Simulation summary

At the DFT (PBEsol) level, ordered Sc0.25Ga0.25Al0.5N [Cmmm, #65] shows a formation energy of -1.17 eV per atom.